Simulation summary

formula  space group  functional  total-energy difference E − E_P42/nmc [meV per atom]
polar orthorhombic HfO2  #29  MACE-MPA-0 (machine-learned potential)  -22.08